Calculated properties

r2SCAN run on Cl2IK3 (P-6m2), P = 8 GPa finished: electron effective mass = 0.45 m_0
LDA run on OZn, ε_[1-100] = +1%, uniaxial finished: electron effective mass = 0.15 m_0; vs measured: unstrained OZn (wurtzite, P63mc): electron mass = 0.24 m_e
LAK run on InGaPAs (P-4m2), +1.5% biaxial strain in the (001) plane, other dimensions held finished: electron effective mass = 0.06 m_0
SCAN run on InS, sheet finished: electron effective mass = 0.38 m_0
LDA run on Sb2Te3, free-standing 2D crystal finished: electron effective mass = 0.10 m_0
LDA run on BaO6SrZr2 (Pmm2), ε_[001] = -2.4%, uniaxial finished: electron effective mass = 0.47 m_0
RPBE run on GeMg2O6Ti (R3), +2.4% equibiaxial strain in (0001) finished: electron effective mass = 1.20 m_0
SCAN run on ordered W0.75Mo0.25Se2 (Pmm2) (remark: doubtful) finished: electron effective mass = 0.73 m_0
r2SCAN run on CdO3Sn (R32), +3% equibiaxial strain in (0001) finished: electron effective mass = 0.17 m_0
PBE run on Li8O6Pb (R-3), ε = +1.6% along [0001], all other strain components zero finished: electron effective mass = 0.65 m_0
RPBE run on SZn (P3m1), ε = -3.6% along [0001], all other strain components zero finished: electron effective mass = 0.20 m_0; vs measured: unstrained SZn (hexagonal (C6v)): electron mass = 0.28 m_e (single crystal)
PBE run on Ga2In3N6Sc (P3m1) finished: electron effective mass = 0.09 m_0
LDA (VWN) run on LaO3Sc (P3m1) finished: electron effective mass = 1.03 m_0
PBEsol run on O2S3SeTiZr, free-standing 2D crystal finished: electron effective mass = 0.52 m_0
RPBE run on O4ScTa (P21/c) finished: electron effective mass = 1.44 m_0
PBE run on matlockite-type SrFBr (P4/nmm), -1% uniaxial strain along [110] finished: electron effective mass = 0.33 m_0
PBEsol run on NbO4Y (P21), -1% equibiaxial strain in (001) finished: electron effective mass = 1.48 m_0
WC run on Li2PbHfSe4 (Pmm2) (remark: doubtful) finished: electron effective mass = 0.42 m_0
PBEsol run on In2Ga3AlN6 (Cm), +3% biaxial strain in the (001) plane finished: electron effective mass = 0.11 m_0
r2SCAN run on BaI2PSc (P-6m2), P = 6 GPa finished: electron effective mass = 1.02 m_0
PBEsol run on InGaAl2O6 (R3), +1.5% biaxial strain in the (0001) plane, other dimensions held finished: electron effective mass = 0.28 m_0
vdW-DF-cx run on GeSc4Te7 (P-3m1) finished: electron effective mass = 0.65 m_0
r2SCAN run on AlGaS3 (Pmn21) finished: electron effective mass = 0.37 m_0
PBE+D3(BJ) run on Se (P3121) finished: electron effective mass = 0.10 m_0